Within PBEsol+D3, cubic Cl6 In1 K1 Li1 Rb1 (F-43m) is found to have a mean electron effective mass of 0.47 m_e.